DFT results

Q: What does r2SCAN meta-GGA give for Tl substituting for Au at the Σ7 (321)[-111] symmetric tilt grain boundary in fcc Au (one Tl atom per 0.32 nm² of boundary, pulled along its normal at 0 K with the lateral lattice held, 44-site bicrystal 5.1 Å across at its narrowest with boundaries 12 Å apart) (remark: not checked against measurements; a rearranged structure's, as it gave way in part first, so it may depend much on the loading steps; usually a few % past an instability)?
A: The highest normal stress reached in ideal tensile deformation is 6.8 GPa.

Q: What does DFT (PBEsol) give for TaN (tantalum nitride) in P-6m2, #187 (WC-type structure, in tension along [0001], other stresses relaxed) (remark: the same calculation in r2SCAN missed its lab check; in r2SCAN an instability sets in before the peak)?
A: The ideal strength in tension (first peak of the true stress vs. strain curve) is 118.1 GPa.

Q: What does RPBE give for CaF2 (calcium fluoride) in Fm-3m, #225 (fluorite-type structure, in tension along [111], other stresses relaxed) (remark: the same calculation in r2SCAN missed its lab check; in r2SCAN an instability sets in before the peak)?
A: The ideal strength in tension (first peak of the true stress vs. strain curve) is 3.17 GPa.

Task: estimate the r2SCAN meta-GGA result for a perfect crystal of bcc Mo (pulled normal to (114) at 0 K with the lateral lattice held and no shear, in its smallest cell, which allows no slip) (remark: not checked against measurements).
Answer: highest normal stress reached in ideal tensile deformation 41.9 GPa

Task: estimate the RPBE result for CoAl (cobalt aluminide) in Pm-3m, #221 (in tension along [111], other stresses relaxed) (remark: the same calculation in r2SCAN missed its lab check).
Answer: ideal strength in tension (first peak of the true stress vs. strain curve) 25.9 GPa

Task: estimate the r2SCAN meta-GGA result for C (carbon) in Fd-3m, #227 (under a constant hydrostatic tension of 2 GPa, in tension along [100], other stresses relaxed, stress and strain counted from the hydrostatic state) (remark: not checked against measurements).
Answer: ideal strength in tension (first peak of the true stress vs. strain curve) 209.5 GPa and engineering strain at the peak of the tensile stress–strain curve 37.5 %

Q: What does RPBE give for NiSi in Pnma (MnP-type structure, axes b < a < c, in tension along [110], other stresses relaxed) (remark: the same calculation in r2SCAN missed its lab check; not well converged with the k-mesh, so an early peak may not be real)?
A: The ideal strength in tension (first peak of the true stress vs. strain curve) is 17.3 GPa.

Q: What does DFT (PBEsol) give for InP (indium phosphide) in F-43m, #216 (in tension along [100], other stresses relaxed) (remark: the same calculation in r2SCAN missed its lab check)?
A: The ideal strength in tension (first peak of the true stress vs. strain curve) is 18.1 GPa.

Q: What does DFT (PBEsol) give for Al (aluminum) in Fm-3m, #225 (under a constant hydrostatic pressure of 4 GPa, in tension along [111], other stresses relaxed, stress and strain counted from the hydrostatic state) (remark: not checked against measurements; in r2SCAN an instability sets in before the peak)?
A: The ideal strength in tension (first peak of the true stress vs. strain curve) is 15.8 GPa and the engineering strain at the peak of the tensile stress–strain curve is 35 %.

Q: What does RPBE give for Co (cobalt) in P6_3/mmc, #194 (under a constant hydrostatic tension of 2 GPa, in tension along [2-1-10], other stresses relaxed, stress and strain counted from the hydrostatic state) (remark: not checked against measurements; the functionals may not fail in the same way)?
A: The ideal strength in tension (first peak of the true stress vs. strain curve) is 8.47 GPa and the engineering strain at the peak of the tensile stress–strain curve is 6.8 %.

Q: What does HSE06 on r2SCAN geometries give for AlN (aluminum nitride) in P6_3mc, #186 (wurtzite structure, under a constant hydrostatic pressure of 4 GPa, in tension along [2-1-10], other stresses relaxed, stress and strain counted from the hydrostatic state) (remark: not checked against measurements)?
A: The ideal tensile strength (ITS) estimate at the critical strain from r2SCAN is 33.8 GPa.

Q: What does RPBE give for the Σ3 (111)[1-10] symmetric tilt grain boundary in CsCl-type NiAl (pulled along its normal at 0 K with the lateral lattice held, 32-site bicrystal 4.0 Å across at its narrowest with boundaries 14 Å apart, 450 eV cutoff) (remark: not checked against measurements; usually a few % past an instability)?
A: The highest normal stress reached in ideal tensile deformation is 20.6 GPa.

Q: What does HSE06 on r2SCAN geometries give for Ga2O3 (gallium(III) oxide) in C2/m, #12 (β-gallia-type structure, axes b < c < a, β = 104°, in tension along [101], other stresses relaxed) (remark: the same calculation in r2SCAN missed its lab check)?
A: The ideal tensile strength (ITS) estimate at the critical strain from r2SCAN is 11.4 GPa.

Task: estimate the r2SCAN meta-GGA result for MgO (magnesium oxide) in Fm-3m, #225 (in tension along [111], other stresses relaxed) (remark: this method missed its lab check; in r2SCAN an instability sets in before the peak).
Answer: ideal strength in tension (first peak of the true stress vs. strain curve) 79.3 GPa and ideal strength normalized by Young's modulus 0.218

Q: What does HSE06 on r2SCAN geometries give for ordered Ge-for-Si substitution (1 per 8 Si sites) in Si (silicon) in Fd-3m, #227 (neutral Si7Ge cell of symmetry P-43m, in tension along [111], other stresses relaxed) (remark: not checked against measurements; a rough estimate, from a coarse k-mesh; earlier instabilities weren't tested)?
A: The ideal tensile strength (ITS) estimate at the critical strain from r2SCAN is 21.6 GPa.

Task: estimate the r2SCAN meta-GGA result for MoSi2 (molybdenum disilicide) in I4/mmm, #139 (C11b structure, in tension along [110], other stresses relaxed) (remark: this method missed its lab check; in r2SCAN an instability sets in before the peak).
Answer: ideal strength in tension (first peak of the true stress vs. strain curve) 40.4 GPa and ideal strength normalized by Young's modulus 0.090

Q: What does RPBE give for CoSi2 in Fm-3m (fluorite-type structure, in tension along [100], other stresses relaxed) (remark: the same calculation in r2SCAN missed its lab check; in r2SCAN an instability sets in before the peak)?
A: The ideal strength in tension (first peak of the true stress vs. strain curve) is 34.9 GPa.

Task: estimate the r2SCAN meta-GGA result for Al2O3 (aluminum oxide) in R-3c, #167 (corundum-type structure, in tension along [10-11], other stresses relaxed) (remark: this method missed its lab check).
Answer: ideal strength in tension (first peak of the true stress vs. strain curve) 31.8 GPa and ideal strength normalized by Young's modulus 0.075

Task: estimate the r2SCAN meta-GGA result for SiC in P63mc (4H polytype, in tension along [0001], other stresses relaxed) (remark: this method missed its lab check).
Answer: ideal strength in tension (first peak of the true stress vs. strain curve) 48.3 GPa and ideal strength normalized by Young's modulus 0.085

Task: estimate the RPBE result for GaN (gallium nitride) in P6_3mc, #186 (wurtzite structure, under a constant hydrostatic pressure of 4 GPa, in tension along [0001], other stresses relaxed, stress and strain counted from the hydrostatic state) (remark: not checked against measurements).
Answer: ideal strength in tension (first peak of the true stress vs. strain curve) 30.9 GPa and engineering strain at the peak of the tensile stress–strain curve 13.8 %

Q: What does RPBE give for GaAs (gallium arsenide) in F-43m, #216 (under a constant hydrostatic pressure of 8 GPa, in tension along [111], other stresses relaxed, stress and strain counted from the hydrostatic state) (remark: not checked against measurements)?
A: The ideal strength in tension (first peak of the true stress vs. strain curve) is 18.8 GPa and the engineering strain at the peak of the tensile stress–strain curve is 21.3 %.

Q: What does r2SCAN meta-GGA give for Ir (iridium) in Fm-3m, #225 (in tension along [100], other stresses relaxed) (remark: this method missed its lab check; in r2SCAN an instability sets in before the peak)?
A: The ideal strength in tension (first peak of the true stress vs. strain curve) is 51.5 GPa and the ideal strength normalized by Young's modulus is 0.105.

Task: estimate the r2SCAN meta-GGA result for interstitially segregated P at the Σ3 (111)[1-10] STGB in bcc W (one P atom per 0.17 nm² of boundary, pulled along its normal at 0 K with the lateral lattice held, 30-site bicrystal 4.5 Å across at its narrowest with boundaries 14 Å apart) (remark: not checked against measurements; a rearranged structure's, as its atoms slid first; usually a few % past an instability).
Answer: highest normal stress reached in ideal tensile deformation 22.6 GPa

Task: estimate the RPBE result for ordered Si-for-Ge substitution (1 per 8 Ge sites) in Ge (germanium) in Fd-3m, #227 (neutral Ge7Si cell of symmetry P-43m, in tension along [111], other stresses relaxed) (remark: not checked against measurements; earlier instabilities weren't tested).
Answer: ideal strength in tension (first peak of the true stress vs. strain curve) 11.7 GPa, engineering strain at the peak of the tensile stress–strain curve 17.5 % and Δσ_ideal/σ_ideal(pure host) 7.8 %